Computed values

Within transition-state theory on r2SCAN+rVV10, the reaction Hf(NO3)4 → HfN4O12* (with its ring open) at a full inhibitor layer of butanethiol (bound by BuSH → C4H9S* + ½ H2; 5.7 per nm²) on pristine Ru(0001) (in-plane cell area 1.57 nm², pressure of the gas 10 Pa) (remark: not checked against measurements; a product has no bond to the surface, and might desorb; an unconfirmed saddle; the adsorbed precursor is ionized, so this holds only at about one per cell; the inhibitors move aside, over an unknown barrier; with estimated vibrations) is found to have a log₁₀ of the net reaction rate per surface site (s⁻¹) at 150 °C, side reactions ignored of -21.2, a log₁₀ of the net reaction rate per surface site (s⁻¹) at 250 °C, side reactions ignored of -17.5 and a log₁₀ of the net reaction rate per surface site (s⁻¹) at 350 °C, side reactions ignored of -15.0.

The reaction HexSH → C6H13S* + H* (by S-H scission, opening one of the surface's Si-N bonds; HexSH = hexanethiol) on amorphous Si3N4 with 4.3×10¹⁴ cm⁻² NH2 and 4.3×10¹⁴ cm⁻² NH (in-plane cell area 1.16 nm², pressure of the gas 10 Pa) was studied in transition-state theory on ωB97M-V//r2SCAN+rVV10 (remark: r2SCAN+rVV10 missed its lab check on sticking probabilities; its edge-sharing tetrahedra may be unusually reactive; one patch of a glass that a learned potential made; the product can fall back, so it assumes a further step that takes 1 s; the slab has a lower form; with estimated vibrations), where its log₁₀ of the net reaction rate per surface site (s⁻¹) at 150 °C, side reactions ignored equals -5.6, its log₁₀ of the net reaction rate per surface site (s⁻¹) at 250 °C, side reactions ignored equals -7.4, its log₁₀ of the net reaction rate per surface site (s⁻¹) at 350 °C, side reactions ignored equals -8.7 and its log₁₀ of the net reaction rate per surface site (s⁻¹) at 450 °C, side reactions ignored equals -9.6.

Within transition-state theory on optB88-vdW//r2SCAN+rVV10, the reaction O-H* + Ru(tmm)(CO)3 → O-Ru(CO)3(tmm·H)* (Ru(tmm)(CO)3 = tricarbonyl(trimethylenemethane)ruthenium) at a full inhibitor layer of acetylacetone (enol) (bound by Hacac + OH* → C5H7O2* + H2O; 2.0 per nm²), less one molecule per cell, on a-TiO2 slab with 4.1 surface OH per nm² (in-plane cell area 1.46 nm², pressure of the gas 10 Pa) (remark: not checked against measurements; one patch of a glass that a learned potential made; the product can fall back, so it assumes a further step that takes 1 s; with estimated vibrations) is found to have a log₁₀ of the net reaction rate per surface site (s⁻¹) at 150 °C, side reactions ignored of -6.4, a log₁₀ of the net reaction rate per surface site (s⁻¹) at 250 °C, side reactions ignored of -7.8 and a log₁₀ of the net reaction rate per surface site (s⁻¹) at 350 °C, side reactions ignored of -8.8.

Within transition-state theory on r2SCAN+rVV10, the reaction [C5H4N]* + Hf(NEtMe)4 → NEtMe* + [C5H4N]Hf(NEtMe)3* (Hf(NEtMe)4 = tetrakis(ethylmethylamido)hafnium) at a full inhibitor layer of pyridine (bound by pyridine → C5H4N* + ½ H2; 4.7 per nm²), less one molecule per cell, on bare W(110) (1.48 nm² cell, gas at 10 Pa) (remark: not checked against measurements; from a constrained structure, not a true saddle; the product can fall back, so it assumes a further step that takes 1 s; with estimated vibrations) is found to have a log₁₀ of the net reaction rate per surface site (s⁻¹) at 150 °C, side reactions ignored of -24.1, a log₁₀ of the net reaction rate per surface site (s⁻¹) at 250 °C, side reactions ignored of -23.4 and a log₁₀ of the net reaction rate per surface site (s⁻¹) at 350 °C, side reactions ignored of -22.9.